Computed values

r2SCAN run on SrPbDyTaO6 (P21/c) finished: enthalpy of formation = -3.04 eV atom⁻¹
r2SCAN run on Mg₄YKSe₆ (P-3m1) finished: enthalpy of formation = -1.65 eV atom⁻¹